First-principles data

compound, symmetry, system, functional, result
orthorhombic perovskite NaSbO3(100) surface, -, t_film = 5.5 Å, PET-OMat-S (machine-learned potential), γ_surf 0.89 J m-2
sinoite (Si2N2O), -, "neutral V_Si center, 30-atom simulation cell", DFT-r2SCAN, average outward displacement of the defect's nearest neighbors 0.139 angstrom; maximum atomic displacement in the host lattice 0.367 angstrom
MgZnO2(11-20) surface, "P3m1, trigonal", t_film = 6.6 Å, rigid-ion Morse (force field), γ_surf 1.27 J m-2
LaAlH6, R-3m, -, HSE06@PBE, theoretical smallest valence-to-conduction band gap at the same k-point 4.231 eV